Calculated properties

According to HSE06-D3(BJ)//r2SCAN+rVV10, the etch step (*O)3SiF + HF(g) + HF(g) → (*O)2SiF2 + *OH + HF(g) (HF breaking the Si-O back bond, with a second HF as the proton's relay; once the site has reacted with 1 HF) on siloxane-terminated α-quartz SiO₂(0001), bare (simulation cell of 1.44 nm²) (remark: not checked against measurements; a better way to the gas may need less) has a desorption energy E_des of the volatile product of 0.30 eV.